MACE-MPA-0 (machine-learned potential) run on In5GaP4Sb2 in P3m1, neutral In vacancy (site 5 of 5), 36-atom cell, from the pure elements finished: ΔEf = 1.0 eV
HSE06 hybrid DFT run on monoclinic Ge2Se8SiSn in P2, substitutional Al impurity at the Ge site (site 2 of 2), 1 in 8 (remark: doubtful: the k-mesh, or the interpolation on it, may be too coarse) finished: calculated maximum gap around the Fermi energy = 2.284 eV
DFT (PBEsol) run on trigonal Br6CrMgRb in P312, (11-20) surface, 10.0 Å film finished: specific surface energy = 0.2 J m⁻²
LDA+U run on trigonal CrF6InSn in P3 (remark: doubtful) finished: mh* (harmonic average over directions) = 3.257 m_0
DFT (PBEsol) run on orthorhombic Ir5Nb2V in Amm2 finished: net magnetic moment μ = 0.1 μB per atom
rVV10 run on orthorhombic AgC4N3 in Ima2, substitutional B impurity at the C site (site 3 of 3), 1 in 32 finished: net spin magnetic moment per cell = 0.999 Bohr magnetons, largest local spin magnetic moment μ_spin = 0.165 Bohr magnetons
r2SCAN meta-GGA run on fcc Ni, substitutional Cr, 1 in 27 finished: lattice parameter a = 3.487 angstrom, avg. dopant–NN distance (12 neighbors) = 2.470 angstrom, ΔV_atom/V_atom = 0.951 %
r2SCAN meta-GGA run on La2Pd3ZnGe4 in P-4m2, neutral Zn interstitial, 30-atom cell, from the pure elements finished: ΔEf = 1.9 eV